DFT results

Q: What does ωB97M-V/SMD//B3LYP-D4 give for F⁻-induced Si–H bond scission in the SiGe model cluster SiH(GeH3)F–H in water (3 additional explicit H₂O, etchant at 1 mol L⁻¹, associative reaction path) (remark: this method missed its lab check; no saddle was found, so a constrained structure stands in for it; in ωB97M-V/SMD it lies below a neighboring minimum, so is no barrier from that side)?
A: The G_rel of the 1st TS (forming Si–F bond, 25 °C, zero at separated reactants) is 30.7 kJ mol⁻¹.

Task: estimate the PBE0-D3(BJ)/SMD//B3LYP-D4 result for the aqueous cleavage of the Si-O bond of Si(OH)-O at a corner of the cube Si8O12, whose other corners bear H (a cluster model of SiO2) by HF (3 additional explicit H₂O, etchant at 1 mol L⁻¹, associative reaction path) (remark: this method missed its lab check; in ωB97M-V/SMD it lies below a neighboring minimum, so is no barrier from that side).
Answer: G_rel of the 1st TS (forming Si–F bond, 25 °C, zero at separated reactants) 38.6 kJ mol⁻¹

Task: estimate the ωB97M-V/SMD//B3LYP-D4 result for the aqueous oxidation of the Si-Si bond of SiH2-SiH2 in the ring SiH2(SiH2)3 (a cluster model of amorphous silicon) by peracetic acid (3 extra explicit H2O, [etchant] = 1 M, multistep oxidation pathway) (remark: this method missed its lab check; in ωB97M-V/SMD it lies below a neighboring minimum, so is no barrier from that side).
Answer: free energy of activation from the separated reactants to the first transition state at 25 °C (Si–O bond formation with 2 hydrogen transfers) 76.5 kJ mol⁻¹

Task: estimate the ωB97M-V/C-PCM//B3LYP-D4 result for aqueous-phase scission of the gallium–nitrogen bond in Ga(OH)2(H2O)-NHGa(OH)2(H2O) (a molecular model for GaN) by HCl (with 3 extra waters treated explicitly, 1 mol L⁻¹ preassembled etchant, metal first coordinates the incoming group) (remark: this method missed its lab check; no saddle was found, so a constrained structure stands in for it; includes the metal's uptake of water; the metal may hold too few waters; forms with a further bridge, which can be much lower, were left out).
Answer: G_rel of the 1st TS (forming Ga–Cl bond, 25 °C, zero at separated reactants) -19.1 kJ mol⁻¹

Q: What does LC-ωPBE-D3(BJ)/SMD//B3LYP-D4 give for Si–Cl bond cleavage in SiH3-Cl by H2O in aqueous solution (associative mechanism, in pure water, 3 extra water molecules treated explicitly) (remark: this method missed its lab check; no saddle was found, so a constrained structure stands in for it)?
A: The G_rel of the 1st TS (forming Si–O bond, 25 °C, zero at separated reactants) is 20.3 kJ mol⁻¹.

Q: What does PBE0-D3(BJ)/SMD//B3LYP-D4 give for the aqueous cleavage of the Si-O bond of Si(OH)2-O in the ring Si(OH)2O(Si(OH)2O) (a cluster model of strained SiO2) by H3PO4 (3 additional explicit H₂O, etchant at 1 mol L⁻¹, associative reaction path) (remark: this method missed its lab check; in ωB97M-V/SMD it lies below a neighboring minimum, so is no barrier from that side; a structure keeps a stray imaginary mode)?
A: The G_rel of the 1st TS (forming Si–O bond, 25 °C, zero at separated reactants) is 14.2 kJ mol⁻¹.

Task: estimate the r²SCAN-D4/SMD//B3LYP-D4 result for the aqueous oxidation of the Si-H bond of SiH-H on an edge of a ten-atom cage cut from silicon and capped with H, as on a (100) face (a cluster model of silicon) by peracetic acid (3 further explicit waters, etchant at 1 mol/L, multistep oxidation) (remark: this method missed its lab check; in ωB97M-V/SMD it lies below a neighboring minimum, so is no barrier from that side).
Answer: free energy of activation from the separated reactants to the first transition state at 25 °C (Si–O bond formation with 2 hydrogen transfers) 76.0 kJ mol⁻¹

Q: What does ωB97M-V/SMD//B3LYP-D4 give for the aqueous cleavage of the Si-N bond of Si(NH2)F2-N(SiH3)2 (a cluster model of silicon nitride) by water (helped by H3PO4) (3 further explicit waters, etchant at 1 mol/L, associative path) (remark: this method missed its lab check; in ωB97M-V/SMD it lies below a neighboring minimum, so is no barrier from that side)?
A: The G_rel of the 1st TS (forming Si–O bond, 25 °C, zero at separated reactants) is 32.6 kJ mol⁻¹ and the Gibbs free energy change from the isolated reactants to the second transition state (hydrogen transfer) at 25 °C is 10.8 kJ mol⁻¹.

Q: What does ωB97M-V/SMD//B3LYP-D4 give for aqueous-phase scission of the silicon–germanium bond in SiH2(GeH3)-GeH3 (a molecular model for SiGe) by HCl (with 3 extra waters treated explicitly, 1 mol L⁻¹ preassembled etchant, direct pathway involving no adduct) (remark: this method missed its lab check; no saddle was found, so a constrained structure stands in for it)?
A: The Gibbs free energy change from the isolated reactants to the first transition state, where the silicon–chlorine bond forms and the silicon–germanium bond breaks, at 25 °C is 111.2 kJ mol⁻¹.

Q: What does LC-ωPBE-D3(BJ)/SMD//B3LYP-D4 give for the aqueous oxidation of the Si-Ge bond of Si(OSiH3)(GeH3)2-GeH3 (a cluster model of SiGe under its native oxide) by H2O2 (3 further explicit waters, etchant at 1 mol/L, multistep oxidation) (remark: this method missed its lab check; in ωB97M-V/SMD it lies below a neighboring minimum, so is no barrier from that side)?
A: The free energy of activation from the separated reactants to the first transition state at 25 °C (Si–O bond formation with 2 hydrogen transfers) is 84.0 kJ mol⁻¹.

Task: estimate the ωB97M-V/C-PCM//B3LYP-D4 result for the aqueous cleavage of the Si-N bond of Si(NH2)2(OH)-NHSiH3 (a cluster model of silicon nitride) by HF with H3PO4 (3 further explicit waters, etchant at 1 mol/L, its parts already together, associative path) (remark: this method missed its lab check; the vibrations don't confirm a saddle).
Answer: G_rel of the 1st TS (forming Si–F bond, 25 °C, zero at separated reactants) 34.5 kJ mol⁻¹

Task: estimate the ωB97M-V/SMD//B3LYP-D4 result for the aqueous cleavage of the Ge-Ge bond of Ge(OGeH3)3-GeH3 (a cluster model of germanium under its native oxide) by water (3 further explicit waters, in pure water, associative path) (remark: this method missed its lab check; in ωB97M-V/SMD it lies below a neighboring minimum, so is no barrier from that side).
Answer: free energy of activation from the separated reactants to the first transition state at 25 °C (Ge–O bond formation with 2 hydrogen transfers) 89.8 kJ mol⁻¹

Task: estimate the DLPNO-CCSD(T)/CBS//B3LYP-D4 plus ωB97M-V/SMD solvation result for the aqueous oxidation of the Si-Si bond of SiH2(OH)-Si(OH)3 (a cluster model of silicon) by H2O2 (3 further explicit waters, etchant at 1 mol/L, multistep oxidation) (remark: this method missed its lab check; in ωB97M-V/SMD it lies below a neighboring minimum, so is no barrier from that side).
Answer: free energy of activation from the separated reactants to the first transition state at 25 °C (Si–O bond formation with 2 hydrogen transfers) 87.6 kJ mol⁻¹

Q: What does r²SCAN-D4/SMD//B3LYP-D4 give for F⁻ attack on Si(CH2SiH3)2(OH)-CH2SiH3 (a cluster representing SiC or SiCO) with Si–C cleavage in water (3 additional explicit H₂O, etchant at 1 mol L⁻¹, associative reaction path) (remark: this method missed its lab check; in ωB97M-V/SMD it lies below a neighboring minimum, so is no barrier from that side)?
A: The G_rel of the 1st TS (forming Si–F bond, 25 °C, zero at separated reactants) is 61.8 kJ mol⁻¹.

Q: What does r²SCAN-D4/SMD//B3LYP-D4 give for Hf–O bond cleavage in Hf(OH)3-OHf(OH)3 (a cluster model of HfO2) by HF2⁻ in aqueous solution (1 further explicit water, etchant at 1 mol/L, a path on which the metal first binds the new group) (remark: this method missed its lab check; in ωB97M-V/SMD it lies below a neighboring minimum, so is no barrier from that side; includes the metal's uptake of water; the metal may hold too few waters; with so few waters the separated reactants lie too high, so the etchant seems too reactive; forms with a further bridge, which can be much lower, were left out)?
A: The G_rel of the 1st TS (forming Hf–F bond, 25 °C, zero at separated reactants) is -16.3 kJ mol⁻¹.

Task: estimate the DLPNO-CCSD(T)/CBS//B3LYP-D4 plus ωB97M-V/SMD solvation result for the aqueous cleavage of the Si-O bond of SiH3-OSiH3 (a cluster model of hydrogen silsesquioxane) by acid hydrolysis with H3O⁺ (3 further explicit waters, etchant at 1 mol/L, associative path) (remark: this method missed its lab check; no saddle was found, so a constrained structure stands in for it; in ωB97M-V/SMD it lies below a neighboring minimum, so is no barrier from that side; probably too high, as the hydronium must stay beside the bond).
Answer: G_rel of the 1st TS (forming Si–O bond, 25 °C, zero at separated reactants) 70.5 kJ mol⁻¹

Task: estimate the ωB97M-V/SMD//B3LYP-D4 result for the aqueous oxidation of the Si-Si bond of SiH(OH)-SiH2 in the ring SiH(OH)(SiH2)3 (a cluster model of amorphous silicon) by peracetic acid (3 extra explicit H2O, [etchant] = 1 M, multistep oxidation pathway) (remark: this method missed its lab check; in ωB97M-V/SMD it lies below a neighboring minimum, so is no barrier from that side).
Answer: Gibbs free energy difference ΔG at 25 °C of transition state 1 (Si-O formation accompanied by H transfer) with respect to the sum of the isolated reactants 60.0 kJ mol⁻¹

Task: estimate the DLPNO-CCSD(T)/CBS//B3LYP-D4 plus ωB97M-V/SMD solvation result for acid-mediated hydrolysis of the silicon–bromine bond by aqueous H3O⁺ on a halogen-etched silicon surface modeled as a SiH2(SiH3)–Br cluster (3 additional explicit H₂O, etchant at 1 mol L⁻¹, associative reaction path) (remark: this method missed its lab check; no saddle was found, so a constrained structure stands in for it; probably too high, as the hydronium must stay beside the bond).
Answer: G_rel of the 1st TS (forming Si–O bond, 25 °C, zero at separated reactants) 56.9 kJ mol⁻¹

Q: What does ωB97M-V/SMD//B3LYP-D4 give for H3PO4-mediated Sn–O bond scission in aqueous Sn(CH3)(OH)2-OSn(OH)2CH3 (a molecular model of a tin-oxo photoresist) (3 additional explicit H₂O, etchant at 1 mol L⁻¹, path starting with binding of the new group at the metal center) (remark: this method missed its lab check; no saddle was found, so a constrained structure stands in for it; includes the metal's uptake of water; the metal may hold too few waters; forms with a further bridge, which can be much lower, were left out)?
A: The G_rel of the 1st TS (forming Sn–O bond, 25 °C, zero at separated reactants) is -14.0 kJ mol⁻¹ and the Gibbs energy ΔG of the Sn–O bond-breaking transition state TS3 at 25 °C referenced to infinitely separated reactants is -24.7 kJ mol⁻¹.

Q: What does r²SCAN-D4/SMD//B3LYP-D4 give for the attack of aqueous F⁻ that breaks the Ge–Ge bond of the SiGe cluster model Ge(SiH3)2(OH)-GeH3 (adduct-free direct pathway, 1 M etchant, 3 added explicit waters) (remark: this method missed its lab check; no saddle was found, so a constrained structure stands in for it)?
A: The G_rel of the first TS (Ge-F forming, Ge-Ge breaking) at 25 °C, referenced to the free reactants is 119.8 kJ mol⁻¹.

Q: What does ωB97M-V/SMD//B3LYP-D4 give for Si–O bond cleavage in SiF3-OSi(OH)3 (a cluster model of SiO2) by H2PO4⁻ in aqueous solution (3 additional explicit H₂O, etchant at 1 mol L⁻¹, associative reaction path) (remark: this method missed its lab check; no saddle was found, so a constrained structure stands in for it)?
A: The G_rel of the 1st TS (forming Si–O bond, 25 °C, zero at separated reactants) is 1.3 kJ mol⁻¹.

Q: What does r²SCAN-D4/SMD//B3LYP-D4 give for Si-Si bond oxidation in an aqueous medium with HO2⁻ as the oxidant (silicon represented by a Si(OH)3-SiH2OH cluster) (3 extra explicit H2O, [etchant] = 1 M, multistep oxidation pathway) (remark: this method missed its lab check; no saddle was found, so a constrained structure stands in for it)?
A: The G_rel of the 1st TS (forming Si–O bond, 25 °C, zero at separated reactants) is 3.5 kJ mol⁻¹.

Q: What does PBE0-D3(BJ)/SMD//B3LYP-D4 give for aqueous-phase Ge–H bond cleavage by H2O in a GeH(GeH3)F–H cluster representing germanium (associative mechanism, in pure water, 3 extra water molecules treated explicitly) (remark: this method missed its lab check; no saddle was found, so a constrained structure stands in for it)?
A: The G_rel of the 1st TS (forming Ge–O bond, 25 °C, zero at separated reactants) is 24.4 kJ mol⁻¹.

Q: What does LC-ωPBE-D3(BJ)/SMD//B3LYP-D4 give for the aqueous cleavage of the Ge-F bond of [GeF5-F]²⁻ by OH⁻ (microsolvated by 3 additional H2O, c(etchant) = 1 mol/L, dissociative path) (remark: this method missed its lab check; no saddle was found, so a constrained structure stands in for it; continuum solvation is poor at so high a charge)?
A: The Gibbs energy of the first transition state relative to the separated reactants (Ge-F breaks, 25 °C) is 143.2 kJ/mol and the ΔG‡ of TS2 (Ge–O bond making with H transfer, 25 °C) measured from the separated reactants is 145.8 kJ mol⁻¹.

Q: What does ωB97M-V/SMD//B3LYP-D4 give for the aqueous cleavage of the As-O bond of As(OH)2-OAs(OH)2 (a cluster model of the native oxide of a III-V compound of As) by acid hydrolysis with H3O⁺ (3 additional explicit H₂O, etchant at 1 mol L⁻¹, associative reaction path) (remark: this method missed its lab check; in ωB97M-V/SMD it lies below a neighboring minimum, so is no barrier from that side; probably too high, as the hydronium must stay beside the bond)?
A: The G_rel of the 1st TS (forming As–O bond, 25 °C, zero at separated reactants) is 57.5 kJ mol⁻¹ and the ΔG_TS2 (As-O breaking + H transfer, T = 25 °C, relative to the free reactants) is 55.4 kJ mol⁻¹.

Q: What does r²SCAN-D4/SMD//B3LYP-D4 give for the rupture of the Ge–O linkage of GeH3-OH by the F⁻ anion with water as solvent (3 additional explicit H₂O, etchant at 1 mol L⁻¹, associative reaction path) (remark: this method missed its lab check; no saddle was found, so a constrained structure stands in for it)?
A: The G_rel of the 1st TS (forming Ge–F bond, 25 °C, zero at separated reactants) is 44.8 kJ mol⁻¹ and the ΔG_TS2 (Ge-O breaking + H transfer, T = 25 °C, relative to the free reactants) is 80.3 kJ mol⁻¹.

Q: What does ωB97M-V/C-PCM//B3LYP-D4 give for the aqueous-phase peracetic acid oxidation of the Ge-Si bond in a Ge(OH)2F-SiH3 cluster representing SiGe (3 extra explicit H2O, [etchant] = 1 M, multistep oxidation pathway) (remark: this method missed its lab check; in ωB97M-V/SMD it lies below a neighboring minimum, so is no barrier from that side)?
A: The Gibbs free energy difference ΔG at 25 °C of transition state 1 (Ge-O formation accompanied by H transfer) with respect to the sum of the isolated reactants is 41.3 kJ mol⁻¹.

Task: estimate the ωB97M-V/SMD//B3LYP-D4 result for the Si–O bond-breaking reaction of the HF2⁻ anion with the gallium silicate cluster Si(OH)3-OGa(OH)2(H2O) in water (3 additional explicit H₂O, etchant at 1 mol L⁻¹, associative reaction path) (remark: this method missed its lab check; in ωB97M-V/SMD it lies below a neighboring minimum, so is no barrier from that side; includes the metal's uptake of water; the metal may hold too few waters; forms with a further bridge, which can be much lower, were left out).
Answer: G_rel of the 1st TS (forming Si–F bond, 25 °C, zero at separated reactants) 22.3 kJ mol⁻¹

Task: estimate the r²SCAN-D4/SMD//B3LYP-D4 result for the aqueous oxidation of the Si-Si bond of Si(SiH3)(OH)2-SiH3 (a cluster model of silicon) by H2O2 with HCl (3 further explicit waters, etchant at 1 mol/L, its parts already together, multistep oxidation) (remark: this method missed its lab check; in ωB97M-V/SMD it lies below a neighboring minimum, so is no barrier from that side).
Answer: Gibbs free energy difference ΔG at 25 °C of transition state 1 (Si-O formation accompanied by H transfer) with respect to the sum of the isolated reactants 49.0 kJ mol⁻¹

Task: estimate the ωB97M-V/C-PCM//B3LYP-D4 result for the aqueous cleavage of the Si-H bond of Si(OSiH3)2(SiH3)-H (a cluster model of silicon's native oxide) by F⁻ (3 further explicit waters, etchant at 1 mol/L, associative path) (remark: this method missed its lab check; no saddle was found, so a constrained structure stands in for it).
Answer: G_rel of the 1st TS (forming Si–F bond, 25 °C, zero at separated reactants) 50.7 kJ mol⁻¹

Q: What does r²SCAN-D4/SMD//B3LYP-D4 give for aqueous-phase rupture of the Ge–O linkage in GeF3-OSiH3, a cluster mimicking the oxide on SiGe, by HF in the presence of H3O⁺ (explicit solvation by 3 extra waters, 1 molar etchant in preassociated form, associative channel) (remark: this method missed its lab check; no saddle was found, so a constrained structure stands in for it; in ωB97M-V/SMD it lies below a neighboring minimum, so is no barrier from that side)?
A: The Gibbs free energy difference ΔG at 25 °C of transition state 1 (Ge-F formation accompanied by H transfer) with respect to the sum of the isolated reactants is 30.4 kJ mol⁻¹.

Q: What does LC-ωPBE-D3(BJ)/SMD//B3LYP-D4 give for wet-chemical Si-Si bond oxidation by aqueous peracetic acid in a SiH(SiH3)(OH)-SiH3 cluster representing silicon (3 extra explicit H2O, [etchant] = 1 M, multistep oxidation pathway) (remark: this method missed its lab check; in ωB97M-V/SMD it lies below a neighboring minimum, so is no barrier from that side)?
A: The free energy of activation from the separated reactants to the first transition state at 25 °C (Si–O bond formation with 2 hydrogen transfers) is 68.6 kJ mol⁻¹.